DFT results

Measurements on AlN (P63mc) find an electron affinity of 1.9 eV. With PBE+D3, we obtain for the w-aluminium nitride(10-10) surface (d_slab = 8.1 Å) an EA of 2.95 eV. With PBEsol, we obtain for monoclinic ordered Ta1.5Nb0.5O5 (space group Pm, #6) (remark: doubtful) a CBM effective mass of 1.34 m0. Calculations on the tetragonal MgSc2Ga2(1 0 0) surface (space group P4/mbm, #127) (d_slab = 3.6 Å) with r2SCAN yield a DOS near E_F (about ±0.2 eV) of 1.136 states/eV per atom. Calculations on hexagonal ZrFe6SiGe5 (space group P-6m2, #187) with PBEsol yield a formation energy per atom of -0.40 eV atom⁻¹.